[rev-vdW-DF2] In2SeS in P-6m2, hexagonal: softest optical mode frequency at q = 0 (negative if unstable) = 17.59 cm^-1
[GGA-PBEsol] Hf4CoIr3Sb4 in P-43m, cubic: softest optical mode frequency at q = 0 (negative if unstable) = 91.38 cm^-1, birefringence (n_e − n_o) = 0.000
[LDA] MgZnSe2 in R3m: softest optical mode frequency at q = 0 (negative if unstable) = 47.31 cm^-1
[r²SCAN] NaHgSc2Te4 in P4/mmm, tetragonal: softest optical mode frequency at q = 0 (negative if unstable) = 13.17 cm^-1
[GGA-PBE] marcasite-type RuSb2 in Pnnm, -1.2% biaxial strain in the (001) plane: softest optical mode frequency at q = 0 (negative if unstable) = 87.52 cm^-1
[PW91] InCu3O2 in R-3m, rhombohedral: softest optical mode frequency at q = 0 (negative if unstable) = 75.22 cm^-1
[MACE-MPA-0 (machine-learned potential)] Mg5SeTe4 in R3m, rhombohedral: softest optical mode frequency at q = 0 (negative if unstable) = 25.15 cm^-1
[MACE-MPA-0 (machine-learned potential)] LaAlPAs in P3m1, trigonal: softest optical mode frequency at q = 0 (negative if unstable) = 33.01 cm^-1
[PBE+D4+U] Zn3S2Se in I-4m2, tetragonal: softest optical mode frequency at q = 0 (negative if unstable) = 64.90 cm^-1
[MACE-MPA-0 (machine-learned potential)] PbSnSe2 in R-3m, rhombohedral: softest optical mode frequency at q = 0 (negative if unstable) = 37.27 cm^-1
[LDA] Cd3Bi2S2Cl8 in C2/m: softest optical mode frequency at q = 0 (negative if unstable) = 22.23 cm^-1
[rigid-ion Morse (force field)] BaTiO3 in Amm2, +2.4% biaxial strain in the (100) plane, other dimensions held (remark: doubtful): softest optical mode frequency at q = 0 (negative if unstable) = 177.6 cm^-1
[PET-OMat-S+D3(BJ) (machine-learned potential)] Ga2SeS in P-6m2, hexagonal: softest optical mode frequency at q = 0 (negative if unstable) = 20.44 cm^-1
[PET-MAD-S 1.6 (machine-learned potential)] CrN in P-6m2, hexagonal: softest optical mode frequency at q = 0 (negative if unstable) = 387.8 cm^-1
[PET-MAD-S 1.6 (machine-learned potential)] HgZnS2 in P63mc, hexagonal: softest optical mode frequency at q = 0 (negative if unstable) = 20.77 cm^-1
[PET-MAD-S 1.6 (machine-learned potential)] TaTiW2 in Pmmm, orthorhombic: softest optical mode frequency at q = 0 (negative if unstable) = 113.5 cm^-1